First-principles data

## YSc3O6 in Pmn21
DFT (r2SCAN) results
ΔE_f: -3.68 eV atom⁻¹

## In2TeS in Ima2
DFT (LDA) results
ΔE_f: -0.35 eV atom⁻¹

## AgCu2 in Fd-3m, Ag_{Cu}^{×}, in the copper-rich limit, using a cell of 48 atoms
DFT (r2SCAN) results
defect formation enthalpy ΔH_f: 0.25 eV

## Mo2ReS5Te in Cm
HSE06+D3(BJ) results
computed band gap: 0.00 eV

## cubic Laves phase TaCo2
OFR2 results
density of electronic states g(E) within roughly 0.4 eV on either side of the Fermi level: 1.354 states/eV per atom
spin polarisation of the electronic states near the Fermi level: -14.43 %
largest local spin magnetic moment μ_spin: 0.357 μ_B

## Ca2AlBiO6 in P21/c
DFT (r2SCAN) results
hole eff. mass (directional harmonic avg.): 2.933 m_0

## NpIrSn(10-10) surface in P-62m, 12.6 Å thick film
optPBE-vdW results
remark: doubtful: it includes the strain energy of another functional's geometry
surface energy σ: 1.36 J/m²

## Sc4InSnC2(11-20) surface in P-6m2, 8.3 Å thick film
hybrid DFT (HSE06) results
density of electronic states g(E) within roughly 0.2 eV on either side of the Fermi level: 0.282 states/eV per atom

## Ga3P2As(100) surface in C2/m, 11.8 Å thick film
DFT-PBEsol results
VBM depth below vacuum: 4.67 eV

## SrZn2As2 in I4/mmm, (100) surface, 8.0 Å film
DFT (r2SCAN) results
electron affinity: 3.45 eV

## PtPd8Sn2 in Immm
hybrid DFT (HSE06) results
computed band gap: 0.00 eV

## antifluorite Mg2Ge, Mg_{Ge}^{×}, supercell of 24 atoms
DFT (r2SCAN) results
mean radial displacement of the defect's first coordination shell (positive outward): 0.070 angstrom
largest host-atom relaxation distance: 0.070 angstrom

## PdCu2Se4 in Imma, Cu_{Se}^{×} (next to 2 Cu and 2 Pd), 28-atom supercell, referenced to the pure elements
DFT (r2SCAN) results
defect formation enthalpy ΔH_f: 1.55 eV

## HfLi4Hg in C2/m
MACE-MPA-0 (machine-learned potential) results
incompressibility: 27 GPa

## CaAu2In in P63/mmc, Zn_{In}, sublattice concentration 1/8
DFT (LDA) results
remark: doubtful: it includes the strain energy of another functional's geometry
energy of substitution: 0.37 eV

## Au4Cu4Ge in I4/mmm, In_{Au}, sublattice concentration 1/12
DFT (r2SCAN) results
unit-cell edge length a: 8.657 angstrom
c-axis lattice parameter: 3.629 angstrom
average distance from the impurity site to the 12 nearest atoms: 2.875 angstrom
relative change in volume per atom: 0.900 %

## Sc4HfN4(10-11) surface in R-3m, 11.0 Å thick film
HSE03 results
density of electronic states g(E) within roughly 0.2 eV on either side of the Fermi level: 0.367 states/eV per atom

## RhPd2Cu5 in I4/mmm, (100) surface, 9.5 Å film
DFT (LDA) results
remark: doubtful: it includes the strain energy of another functional's geometry
surface energy σ: 2.30 J/m²

## Cu4Cd2Si2Te3Se5 in Cm
DFT (LDA) results
remark: doubtful: it includes the strain energy of another functional's geometry
formation energy referenced to the Aem2 phases of Cu2CdSiTe4 and Cu2CdSiSe4: 15.34 meV per atom

## Mg4GaSn5 in P4/mmm, (110) surface, 4.7 Å film
hybrid DFT (HSE06) results
density of electronic states g(E) within roughly 0.2 eV on either side of the Fermi level: 0.330 states/eV per atom

## Mg2PdAu8 in C2/m, (001) surface, 18.6 Å film
DFT (r2SCAN) results
E_vac − E_F: 4.71 eV

## AgIn5S4Se4 in P-42m, Al_{In} (next to 2 S and 2 Se), sublattice concentration 1/10
DFT (r2SCAN) results
energy of substitution: -0.93 eV

## Fe7Si in I4/mmm
hybrid DFT (HSE06) results
density of electronic states g(E) within roughly 0.2 eV on either side of the Fermi level: 0.295 states/eV per atom
spin polarisation of the electronic states near the Fermi level: -19.85 %
largest local spin magnetic moment μ_spin: 2.854 μ_B

## Ti5Ru4Rh(110) surface in P4/mmm, 4.3 Å thick film
HSE12 results
density of electronic states g(E) within roughly 0.2 eV on either side of the Fermi level: 0.457 states/eV per atom